Calculated properties

formula & functional & shortest bond from adsorbate Ti to surface Si [Å] & shortest bond from adsorbate Ti to surface Ti [Å] & shortest bond from adsorbate O to surface Si [Å] & longest C-C bond length within the adsorbate [Å] & longest Ti-O bond length within the adsorbate [Å] & longest C-O bond length within the adsorbate [Å] \\
\hline
Ti(CH3CH(CH3)O)3 adsorbed on Si-terminated C49-TiSi2(021) (axes a < c < b) & rev-vdW-DF2 & 2.73 & 2.84 & 1.80 & 1.52 & 2.03 & 1.48 \\